## AuLaO(11-20) surface in R-3m, 8.1 Å slab
DFT-HSE06 results
γ_surf: 0.63 J m-2

## Sc4Zr5 in I4/mmm, (101) surface, 8.1 Å film
DFT (LDA) results
remark: doubtful: it includes the strain energy of another functional's geometry
γ_surf: 1.66 J m-2

## AsBe₂PSr(100) surface in I4mm, 3.7 Å slab
DFT (LDA) results
remark: doubtful: it includes the strain energy of another functional's geometry
γ_surf: 0.84 J m-2

## HfTi4C2N3 in I4mm, (110) surface, 4.3 Å film
DFT-HSE06 results
remark: doubtful: it includes the strain energy of another functional's geometry
γ_surf: 1.66 J m-2

## Cu₂Si(10-10) surface in P-62m, 9.9 Å slab
DFT-r2SCAN results
γ_surf: 1.20 J m-2

## Sc5GeSe5 in C2/m, (100) surface, 17.1 Å film
PET-OMat-S (machine-learned potential) results
γ_surf: 1.14 J m-2

## Cu₃Zr(0001) surface in P6₃/mmc, 6.3 Å slab
SevenNet-l3i5 (machine-learned potential) results
γ_surf: 1.38 J m-2

## AgCu(001) surface in P2₁/m, 12.0 Å slab
PET-OMat-S (machine-learned potential) results
γ_surf: 1.05 J m-2

## GaAlP2 in P21/m, (001) surface, 6.4 Å film
DFT (LDA) results
remark: doubtful: it includes the strain energy of another functional's geometry
γ_surf: 0.98 J m-2

## CoNi₃Sc₄(110) surface in P4/mmm, 11.0 Å slab
BEEF-vdW results
remark: doubtful: it includes the strain energy of another functional's geometry
γ_surf: 1.45 J m-2

## PbTe₂(001) surface in Pa-3, 11.4 Å slab
DFT (LDA) results
remark: doubtful: it includes the strain energy of another functional's geometry
γ_surf: 0.24 J m-2

## B2 CsH(110) surface, 7.9 Å slab
DFT-r2SCAN results
γ_surf: 0.20 J m-2

## Nb5Ga3 in I4/mcm, (101) surface, 9.0 Å film
r2SCAN+SOC results
remark: doubtful: it includes the strain energy of another functional's geometry
γ_surf: 2.24 J m-2

## AlAu₂Ca₂(100) surface in C2/c, 4.9 Å slab
DFT-HSE06 results
remark: doubtful: it includes the strain energy of another functional's geometry
γ_surf: 0.69 J m-2

## IO₆PbSc(11-20) surface in P312, 5.4 Å slab
DFT-PBEsol results
γ_surf: 0.99 J m-2

## WNi2 in P6/mmm, (10-10) surface, 7.0 Å film
AM05 results
γ_surf: 3.31 J m-2

## Ag₂SrZn₂(100) surface in P4/nmm, 4.5 Å slab
BEEF-vdW results
remark: doubtful: it includes the strain energy of another functional's geometry
γ_surf: 0.63 J m-2

## B₂GdRu₂(010) surface in Fddd, 8.9 Å slab
DFT-r2SCAN results
γ_surf: 2.11 J m-2

## Sc5Pt4Zn in P4/mmm, (101) surface, 13.0 Å film
optB88-vdW results
remark: doubtful: it includes the strain energy of another functional's geometry
γ_surf: 2.05 J m-2

## Cr₂W(10-10) surface in P6₃/mmc, 8.2 Å slab
PET-OMat-S (machine-learned potential) results
γ_surf: 3.20 J m-2

## AsGeNSr₂(010) surface in P2₁/m, 7.9 Å slab
DFT-r2SCAN results
γ_surf: 0.53 J m-2

## Cs2LiIrBr6 in P-3m1, (11-20) surface, 14.9 Å film
HISS results
remark: doubtful: it includes the strain energy of another functional's geometry
γ_surf: 0.14 J m-2

## Cu₄RhZn₅(101) surface in P4/mmm, 11.6 Å slab
PET-MAD-S 1.6 (machine-learned potential) results
γ_surf: 1.74 J m-2

## AuCuSn₃(100) surface in P-1, 7.7 Å slab
DFT-r2SCAN results
remark: doubtful: it includes the strain energy of another functional's geometry
γ_surf: 0.48 J m-2

## GeIr₂LaP(100) surface in P4/nmm, 8.3 Å slab
DFT-r2SCAN results
γ_surf: 1.14 J m-2

## Ni₄Ta₃(100) surface in I4/mmm, 4.7 Å slab
DFT-r2SCAN results
γ_surf: 3.17 J m-2

## As₃Ga₃InP(11-20) surface in R3m, 6.1 Å slab
PET-MAD-S 1.6+D3(BJ) (machine-learned potential) results
γ_surf: 0.82 J m-2

## GaIn₃P₂Sb₂(11-20) surface in R3m, 8.6 Å slab
DFT (LDA) results
remark: doubtful: it includes the strain energy of another functional's geometry
γ_surf: 0.59 J m-2

## Ta4Nb3 in R-3m, (0001) surface, 13.2 Å film
PET-OMAD-S (machine-learned potential) results
γ_surf: 2.65 J m-2

## GeNiRuSi(100) surface in P2₁, 9.3 Å slab
PET-OMat-S (machine-learned potential) results
γ_surf: 1.76 J m-2

## CsRbTe₃(110) surface in Cmc2₁, 13.7 Å slab
DFT-PBEsol results
γ_surf: 0.18 J m-2

## AsCu₂GaSe₄(100) surface in I-42m, 14.2 Å slab
BEEF-vdW results
remark: doubtful: it includes the strain energy of another functional's geometry
γ_surf: 0.47 J m-2